Computed values

At the r2SCAN+U shifted to the HSE06 gap level, MgFe2O4 (Imma) shows a long-wavelength refractive index of 2.11, an electronic dielectric constant of 4.44, an index of refraction n for 589 nm light of 2.20, a zero-frequency electronic birefringence Δn(0) of 0.048, a refractive-index anisotropy at 589 nm of 0.056 and a V-number of 15. As measured, MgFe2O4 (spinel, Fd-3m) has a refractive index of 2.35 (at 589 nm).
According to DFT (r2SCAN), CdAlRhS4 (P4122, tetragonal) has a principal component of the electric field gradient at the rhodium site of 0.71 ×10²¹ V/m² and a quadrupole asymmetry parameter for rhodium of 0.25.
At the DFT (r2SCAN) level, Ba2Zn4Ga3Si (P-4m2, tetragonal) shows an optical absorption per unit volume of a small spherical particle in water between 400 and 700 nm of 15 μm²/μm³ and an optical absorption per unit volume of a small spherical particle in water between 700 and 1350 nm of 6.9 μm²/μm³.
At the DFT (r2SCAN) level, Pd5Pt5Au2 (P-1, triclinic) shows a μ_0M_s of 0.17 T and a spin polarisation at the Fermi level of -20 %.
At the DFT (r2SCAN) level, MnNi14Cu (P4/mmm, tetragonal) shows a mean Bader atomic volume of manganese of 9.9 Å³, a mean Bader atomic volume of nickel of 10.8 Å³ and a mean Bader atomic volume of copper of 10.5 Å³.
At the DFT (r2SCAN) level, B2 GdZn shows a calculated band-gap energy of 0.00 eV.
According to DFT (r2SCAN), Mo2IrB2 (Pnnm, orthorhombic) has a Mo 4d PDOS at EF (states/eV/Mo atom) of 0.72, an Ir 5d PDOS at EF (states/eV/Ir atom) of 0.65 and a B 2p PDOS at EF (states/eV/B atom) of 0.086.
According to DFT (r2SCAN), Sr2Ag4SnGe3 (P-4m2) has an optical absorption per unit volume of a small spherical particle in water between 400 and 700 nm of 28 μm²/μm³ and an optical absorption per unit volume of a small spherical particle in water between 700 and 1350 nm of 5.2 μm²/μm³.
According to DFT (r2SCAN), Ba2Pt4ZnGe3 (P-4m2, tetragonal) has a real part of the dielectric function at 633 nm of -2.9 and an ε″(633 nm) of 13.
At the DFT (r2SCAN) level, La2Ni7 (P63/mmc) shows a reflectivity at 450 nm of 54 %, a reflectivity at 550 nm of 59 %, a reflectivity at 633 nm of 61 % and a reflectivity at 650 nm of 61 %.
According to r2SCAN shifted to the HSE06 gap, CaPO3 (P21/c, monoclinic) has a direct absorption edge (α = 1 μm⁻¹) of 7.16 eV, a calculated absorption onset relative to the band gap of 0.19 eV, a direct absorption edge (α = 10 μm⁻¹) of 7.42 eV, a coefficient of direct absorption for 589 nm light of 0.00 per μm and an ideal solar conversion efficiency of a 0.5 micron thick PV cell without phonon-assisted absorption of 0.0 %.
At the DFT (r2SCAN) level, Zr4Ga3 (P6/mmm, hexagonal) shows an interband part of Im ε(ω) at a photon energy of 3 eV of 17 and an interband part of Im ε(ω) at a photon energy of 5 eV of 12.
According to DFT (r2SCAN), ZrW6Mo5 (Immm, orthorhombic) has a density of states at the Fermi level with spin-orbit coupling of 0.43 per eV per atom.
At the r2SCAN+rVV10 level, TlZnRuCl6 (P312, trigonal) shows a principal component of the electric field gradient at the ruthenium site of -17.8 ×10²¹ V/m², a quadrupole asymmetry parameter for ruthenium of 0.49, a magnitude of the Ru quadrupole coupling constant of 199 MHz, a highest pure quadrupole resonance frequency of ruthenium of 57.1 MHz, a principal component of the electric field gradient at the chlorine site of -13.8 ×10²¹ V/m² and a quadrupole asymmetry parameter for chlorine of 0.90.
According to DFT (r2SCAN), YSc6Hf2 (P-6m2) has a principal component of the electric field gradient at the yttrium site of -5.45 ×10²¹ V/m², a quadrupole asymmetry parameter for yttrium of 0.00, a principal component of the electric field gradient at the hafnium site of 23.4 ×10²¹ V/m², a quadrupole asymmetry parameter for hafnium of 0.00, a magnitude of the Hf quadrupole coupling constant of 1906 MHz and a highest pure quadrupole resonance frequency of hafnium of 408 MHz.
At the DFT (r2SCAN) level, Ba3Cu2Sn7 (Cmmm) shows a formation energy from the elements of -0.43 eV/atom.